Simulation summary

At the HSE06 on r2SCAN geometries level, an O atom (of a hydroxyl; neighbours Ga at 1.98 Å (which has 5 O), In at 2.21 Å (5 O), In at 2.54 Å (6 O); H at 0.975 Å; 0.98 Å from the defect) at interstitial H (charge +1; as a hydroxyl; nearest metals Ga at 2.5 Å, In at 2.7 Å, In at 2.8 Å, Ga at 3.1 Å and In at 3.1 Å) in amorphous form of InGaZnO₄ (remark: such values missed their lab check; a learned potential made the glass) shows a ¹⁷O quadrupole coupling C_Q (eQV_zz/h) of -5.72 MHz and an asymmetry parameter η of the electric field gradient tensor of 0.18.